First-principles data

Compound & Symmetry & System & Method & Remark & Surface energy γ [J m⁻²] & experimental value \\
\hline
TaWO4 & Cmmm & (010) surface, 10.7 Å film & LDA & doubtful: it includes the strain energy of another functional's geometry & 1.8 & - \\
Ni$_2$GeSi & P2$_1$ & (100) surface, 18.2 Å thick film & GGA-PBE & doubtful: it includes the strain energy of another functional's geometry & 0.4 & - \\
AuAg & R-3m & (10-10) surface, 6.8 Å film & GGA-PBE & - & 0.8 & - \\
orthorhombic strontium zirconium oxide & Pnma & (001) surface, 11.5 Å thick film & rigid-ion Morse (force field) & - & 1.9 & - \\
Nb$_4$CNS$_2$ & P-3m1 & (11-20) surface, 6.6 Å thick film & MACE-MPA-0 (machine-learned potential) & - & 1.4 & - \\
Hf$_3$Sb$_2$S$_3$ & P-62m & (10-10) surface, 18.8 Å thick film & LDA & doubtful: it includes the strain energy of another functional's geometry & 1.4 & - \\
ZrTiSi$_2$ & Pmn2$_1$ & (100) surface, 3.7 Å thick film & GGA-PBE & doubtful: it includes the strain energy of another functional's geometry & 1.9 & - \\
TiAgAl$_2$ & P4/mmm & (110) surface, 8.1 Å thick film & GGA-PBE & doubtful: it includes the strain energy of another functional's geometry & 1.3 & - \\
beta-pentalithium aluminate & - & (010) surface, 12.8 Å thick film & GGA-PBEsol & - & 1.0 & - \\
hexagonal close-packed osmium & - & (10-10) surface, 11.9 Å thick film & PET-OMat-S (machine-learned potential) & - & 3.3 & - \\
CaMgF$_4$ & Cmmm & (010) surface, 14.3 Å thick film & PET-MAD-S 1.6 (machine-learned potential) & - & 0.6 & - \\
VSe (vanadium monoselenide) & P6$_3$/mmc & (10-10) surface, 12.7 Å thick film & GGA-PBEsol & - & 0.8 & - \\
Mg$_3$ZnO$_4$ & P4/mmm & (110) surface, 4.2 Å thick film & GGA-PBEsol & - & 0.9 & - \\
ZrNb$_2$ & Fmmm & (010) surface, 19.7 Å thick film & PET-OMAD-S (machine-learned potential) & - & 1.7 & - \\
NiFe & C2/m & (100) surface, 4.1 Å thick film & GGA-PBE & - & 2.0 & - \\
wurtzite ZnSe & P63mc & (11-20) surface, 8.1 Å film & PBEsol+D3(BJ) & doubtful: it includes the strain energy of another functional's geometry & 0.6 & ZnSe (F-43m): surface energy = 0.6 J/m² ((110) face, fracture energy, fracture experiments) \\